[r2SCAN+rVV10] clean tungsten (110) surface, MoOCl4 adsorbed on a full inhibitor layer of aniline (bound by aniline → C6H6N* + ½ H2; 2.0 per nm²), 1.48 nm² cell: shortest distance from the molecule's O to the surface's W = 2.06 Å, shortest distance from the molecule's Mo to the surface's W = 2.69 Å, height of the precursor's Mo above the undisturbed layer's top heavy atom = -0.4 Å, net Bader charge of the adsorbed molecule = -2.65 e